According to EAM (force field), Co2PdNi2 (space group R-3m) has an atomic volume of 12.0 Å³ per atom. At the r2SCAN level, InYTeSe (space group Ima2) shows an electron band mass of 0.50 mₑ. According to PET-MAD-S 1.6 (machine-learned potential), Cs2LiInI6 (space group P4/mmm) has a lowest zone-center optical phonon frequency (negative if imaginary) of -44.84 cm⁻¹. According to LDA, HfZrSe2Te2 (space group P2/m) (+2.4% uniaxial strain along [001], other dimensions held) has a density of states N(E) averaged over approximately EF ± 0.2 eV of 0.145 states/eV per atom. At the PBE+D3(BJ) level, demicheleite-(I) (BiSI) (space group Pnma) (-1.5% uniaxial strain along [010]) shows a static dielectric constant ε0 of 34.0. At the MACE-MPA-0 (machine-learned potential) level, a sheet of Pd5AlI2 (+1.5% uniaxial strain in its plane, at right angles to a shortest lattice vector) shows an energy difference ΔE with respect to the unstrained lattice of 1.040 meV per atom and a uniaxial stress (tension positive) of 1.047 N/m. According to PBE, MgGeNAs (space group P3m1) (remark: doubtful) has an electron band mass of 0.12 mₑ. At the SevenNet-l3i5 (machine-learned potential) level, Pd3Ni3Sn2 (space group Pmm2) shows an incompressibility of 155 GPa.